Simulation summary

DFT (r2SCAN) predicts that Mg2RuH6 (No. 225) has a formation energy of -0.40 eV per atom.
r2SCAN+rVV10 gives RbScS2 (No. 166) a formation energy of -2.02 eV per atom.
DFT-LDA gives ZrGa2 (Cmmm) (compare: structure) a theoretical band gap in LDA of 0.00 eV.
r2SCAN+rVV10, from the optical spectrum predicts that Rb2Te7 (No. 83) has a plasma energy of the free electrons of 5.68 eV.
DFT (r2SCAN) gives TiPtCu (I4mm) a volume of 14.4 Å³ per atom.
r2SCAN+rVV10 predicts that NiAsP7 (C2/m) (temperature: 300) has a share of the heat-carrying phonons' scattering that is by four-phonon collisions at 300 K by the Boltzmann equation in r2SCAN of 6 % and a free path beyond which half of the heat is carried at 300 K by the Boltzmann equation in r2SCAN of 139.5 nm.
evGW0 predicts that BaCaTi2O6 (No. 38) has a theoretical band gap of 4.51 eV.
r2SCAN+rVV10 gives KSn3SbTe5 (No. 160) a density of 5.75 g/cm³, an energy above competing phases of 6 meV/atom and a cohesive energy of 3.08 eV/atom.
r2SCAN, of the electrons alone, at long wavelengths predicts that hexagonal Y2O2S has a refractive index of 2.173 and a birefringence of 0.011. When Y2O2S (P-3m1) is measured, the refractive index is 2.15.
DFT (r2SCAN) predicts that Ca2PbMoO6 (No. 146) has a density of 5.70 g/cm³, an energy above competing phases of 50 meV/atom and a cohesive energy of 5.46 eV/atom.
DFT (r2SCAN) predicts that BaAuGe3 (No. 107) has a formation energy of -0.47 eV per atom.
DFT (r2SCAN) gives Cs2AlAs3O12 (No. 166) a largest atomic moment of 0.36 μB, a magnetisation of 0.20 T, a size of the spin polarisation at Fermi level of 100 % and a lead of parallel spins over the best other order of 8 meV per magnetic atom.